Simulation summary

When Sr3AsP2 (space group P-62m) is calculated with r2SCAN+rVV10, the cell volume per atom is 29.0 Å3/atom. We ran r2SCAN+U on CsNa2FeO3 (space group Cmcm) and found that its cell volume per atom is 15.9 Å3/atom. We ran r2SCANh on K2CuP (space group Cmcm) and found that its cell volume per atom is 26.0 Å3/atom. When Ti6IrGa (space group Pm-3) is calculated with r2SCAN meta-GGA, the cell volume per atom is 16.0 Å3/atom.